First-principles data

| formula | case | method | remark | shortest lattice parameter of the pseudocubic cell [angstrom] | intermediate pseudo-cubic cell parameter [angstrom] | largest pseudocubic lattice parameter [angstrom] |
|---|---|---|---|---|---|---|
| monoclinic Hf0.25Zr0.75O2 (P21/c) alloyed with Ti at 6.25% of the metal sites | σ = 0, single SQS configuration, Zr23Hf7Ti2O64 | PBEsol | not checked against measurements | 5.101 | 5.184 | 5.279 |
| non-polar orthorhombic (Pbcn) Hf0.75Zr0.25O2 with Ga on 12.5% of the cation sites and compensating vacancies on 3.12% of the O sites | stress-free, one quasi-random Hf21Zr7Ga4O62 cell | PBEsol | not checked against measurements | 4.925 | 5.169 | 5.627 |
| polar o-Hf0.5Zr0.5O2 with 3.12% of the cations replaced by Ba and 1.56% of the O sites left vacant as compensation | epitaxially strained to the (111) plane of the polar phase at +2% biaxial strain, in its own lowest-energy orientation, single Zr16Hf15BaO63 SQS | LDA | not checked against measurements | 5.043 | 5.070 | 5.259 |
| N-doped Pca2₁ Hf0.5Zr0.5O2 with N substituting on 3.12% of the anion sublattice and compensating O vacancies on 1.56% of O sites | epitaxially strained to the (111) plane of the polar phase at 0% biaxial strain, in its own lowest-energy orientation, single Hf16Zr16O61N2 SQS | r²SCAN | not checked against measurements | 5.054 | 5.095 | 5.270 |